Computed values

Nb2Se3 (space group P21/m, no. 11) | r2SCAN+rVV10 | energy of formation: -1.02 eV/atom
CaPd2In (space group Fm-3m, no. 225) | r²SCAN | energy of formation: -0.69 eV/atom
LiTeF5 (space group C2, no. 5) | r²SCAN | energy of formation: -2.51 eV/atom
MgIn2Te3 (space group I4/mmm, no. 139) | r2SCAN+rVV10 | energy of formation: -0.58 eV/atom
Ca2YbGa2H2 (space group I4/mmm, no. 139) | GGA-PBE | energy of formation: -0.50 eV/atom
Be2PI (space group Pna21) | r²SCAN | energy of formation: -0.34 eV/atom
yttrium oxycyanamide (Y2O2(CN2)) (space group P-3m1, no. 164) | r2SCAN+D4 | energy of formation: -2.44 eV/atom
niobium tetratelluride (NbTe4) (space group P4/mcc, no. 124) | r2SCAN+rVV10 | energy of formation: -0.37 eV/atom
MnAlB (space group Cmcm, no. 63) | GGA-PBE | energy of formation: -0.32 eV/atom
GaGe3HTe4 (space group P3m1, no. 156) | r2SCAN+D4 | energy of formation: -0.07 eV/atom
Mg2TiB6 (space group P6/mmm, no. 191) | r²SCAN | energy of formation: -0.47 eV/atom
CuZn3RhO5 (space group P3m1, no. 156) | r²SCAN | energy of formation: -1.29 eV/atom
HgIr2S4 (space group Fd-3m, no. 227) | r²SCAN | energy of formation: -0.47 eV/atom
LiHS (space group Ama2) | vdW-DF3-opt2 | energy of formation: -0.81 eV/atom; vs measured: LiHS (phase not stated): formation enthalpy = -254.4 kJ/mol
LiTaMoO6 (space group P31c, no. 159) | LDA | energy of formation: -2.62 eV/atom
tin selenohypodiphosphate (Sn2P2Se6) (space group R-3, no. 148) | r2SCAN+rVV10 | energy of formation: -0.26 eV/atom